DFT results

r2SCAN meta-GGA run on YMgZn2 [No. 194] finished: Re(ε) at 633 nm = -1.1, imaginary part of the relative permittivity at 633 nm = 23
r2SCAN meta-GGA run on IrIn6Ge2 [P-62m] finished: Re(ε) at 633 nm = -14, imaginary part of the relative permittivity at 633 nm = 38
r2SCAN meta-GGA run on CaPt4P2 [P42/mnm] finished: Re(ε) at 633 nm = -3.7, imaginary part of the relative permittivity at 633 nm = 19
r2SCAN meta-GGA run on WPd4Cu [Pmmm] finished: Re(ε) at 633 nm = -4.3, imaginary part of the relative permittivity at 633 nm = 30
r2SCAN meta-GGA run on WNi4Ru [F-43m] finished: Re(ε) at 633 nm = -7.8, imaginary part of the relative permittivity at 633 nm = 37
r2SCAN meta-GGA run on Nb2Ni3Cu [No. 194] finished: Re(ε) at 633 nm = -11, imaginary part of the relative permittivity at 633 nm = 30
r2SCAN meta-GGA run on Pd6S [P-31c] finished: Re(ε) at 633 nm = -5.2, imaginary part of the relative permittivity at 633 nm = 21
r2SCAN+rVV10 run on Sr2ZnBi2 [No. 72] finished: Re(ε) at 633 nm = 17, imaginary part of the relative permittivity at 633 nm = 13
r2SCAN+rVV10 run on SrPdSnSb [No. 63] finished: Re(ε) at 633 nm = -4.6, imaginary part of the relative permittivity at 633 nm = 17
r2SCAN+rVV10 run on Ca6Bi2NS [No. 225] finished: Re(ε) at 633 nm = 7.4, imaginary part of the relative permittivity at 633 nm = 0.64
r2SCAN meta-GGA run on La2Rh3AuAs4 [P-4m2] finished: Re(ε) at 633 nm = 2.1, imaginary part of the relative permittivity at 633 nm = 12
r2SCAN meta-GGA run on Sc2GeS [No. 166] finished: Re(ε) at 633 nm = 4.6, imaginary part of the relative permittivity at 633 nm = 14
r2SCAN meta-GGA run on YPtZn [No. 62] finished: Re(ε) at 633 nm = -3.0, imaginary part of the relative permittivity at 633 nm = 13
r2SCAN meta-GGA run on ScFeRu [No. 74] finished: Re(ε) at 633 nm = -5.4, imaginary part of the relative permittivity at 633 nm = 26
r2SCAN+rVV10 run on LaGaBi2 [No. 123] finished: Re(ε) at 633 nm = -12, imaginary part of the relative permittivity at 633 nm = 20
r2SCAN meta-GGA run on LaIr4Zn8 [I4/mmm] finished: Re(ε) at 633 nm = -4.5, imaginary part of the relative permittivity at 633 nm = 8.9
r2SCAN meta-GGA run on Ba2Pd6Sb [No. 12] finished: Re(ε) at 633 nm = 0.76, imaginary part of the relative permittivity at 633 nm = 13
r2SCAN meta-GGA run on NbPd5Cu2 [No. 139] finished: Re(ε) at 633 nm = -4.3, imaginary part of the relative permittivity at 633 nm = 31
r2SCAN meta-GGA run on Mg14AlSb [No. 38] finished: Re(ε) at 633 nm = -31, imaginary part of the relative permittivity at 633 nm = 15
r2SCAN meta-GGA run on Ca8Mg2Ir [No. 12] finished: Re(ε) at 633 nm = -6.6, imaginary part of the relative permittivity at 633 nm = 6.9
r2SCAN meta-GGA run on Sr2Zn3AlGe4 [P-4m2] finished: Re(ε) at 633 nm = 12, imaginary part of the relative permittivity at 633 nm = 18
r2SCAN meta-GGA run on CsCl-type HoAu finished: Re(ε) at 633 nm = -5.3, imaginary part of the relative permittivity at 633 nm = 5.5
r2SCAN meta-GGA run on Sc2IrCuGa4 [No. 38] finished: Re(ε) at 633 nm = 2.0, imaginary part of the relative permittivity at 633 nm = 23
r2SCAN meta-GGA run on Nb6P2N [No. 12] finished: Re(ε) at 633 nm = 1.7, imaginary part of the relative permittivity at 633 nm = 26